DFT results

[DFT-PBEsol] Al₂RuTi (space group F4̄3m): conduction-band effective mass = 0.42 m₀
[HSE12s] Nb₂LiKO₆ (space group R3m): calculated E_gap = 4.18 eV
[DFT-r2SCAN] PtCaP (space group P6₃/mmc): D(E) averaged from about 0.2 eV below to about 0.2 eV above EF = 0.456 states/eV per atom, G_VRH = 39.21 GPa, VRH Young's modulus = 104.2 GPa, elastic stiffness c11 = 208.2 GPa, elastic stiffness c12 = 137.5 GPa, elastic stiffness c13 = 48.16 GPa
[rev-vdW-DF2] zirconium trisulfide (space group P2₁/m), uniaxial strain ε = +0.75% along [100]: lowest optical phonon frequency at Γ (imaginary shown as negative) = 77.98 cm^-1